First-principles data

According to DFT (PBE), Li2 O6 Os1 Pt1 in R-3, rhombohedral (biaxial ε_∥ = -2%, (0001) plane) has a unit cell dimension a of 5.034 Å, a length of lattice vector c of 13.61 Å, a D_calc of 8.257 g/cm³, an avg. NN distance r_NN of 1.902 Å, a minimum distance from Os to its nearest neighbors of 1.922 Å and a maximum distance from Os to its first-shell neighbors of 1.922 Å. At the DFT (PBE) level, Al3 In1 O6 in R3, rhombohedral (remark: doubtful: it includes the strain energy of another functional's geometry) shows an E_f of -2.70 eV atom⁻¹. At the SevenNet-l3i5 (machine-learned potential) level, A15 Cr3Pt in Pm-3n, cubic (relaxed from P42/mmc) shows a ΔE relative to P63/mmc of -24.28 meV/atom. At the PET-MAD-S 1.6+D3(BJ) (machine-learned potential) level, tetragonal LaOBiS2 (-0.75% uniaxial deformation along [110]) shows a lowest optical phonon frequency at Γ (imaginary shown as negative) of 23.25 1/cm. Experiment gives unstrained Cu2ZnGeTe4 (stannite, I-42m) a = 5.977, c = 11.883 Å (300 K) and a density of 6.067 g/cm³ (300 K, X-ray). According to r2SCAN meta-GGA, Cu2ZnGeTe4 in I-42m (+1% biaxial strain in the (001) plane) has a unit cell dimension a of 6.086 Å, a length of lattice vector c of 11.85 Å, a D_calc of 5.869 g/cm³, an avg. NN distance r_NN of 2.587 Å, a minimum distance from Zn to its nearest neighbors of 2.678 Å and a maximum distance from Zn to its first-shell neighbors of 2.678 Å. At the DFT (PBEsol) level, Mg1 O2 Zn1 in P3m1, trigonal (P3m1 site ordering, fraction of unlike pairs = 17%) shows a V/N of 11.9 Å^3/atom. In the lab, Cd1 Ga2 S4 (defect chalcopyrite, I-4) shows a band gap of 3.44 eV (298 K). At the PBEsol+D3 level, Cd1 Ga2 S4 in Fd-3m, cubic shows a calculated band-gap energy of 1.53 eV. At the DFT (PBEsol) level, Hf1 O6 Sr2 Zr1 in I4/m, tetragonal (remark: doubtful) shows a reciprocal of the direction-averaged inverse hole effective mass of 2.468 m0.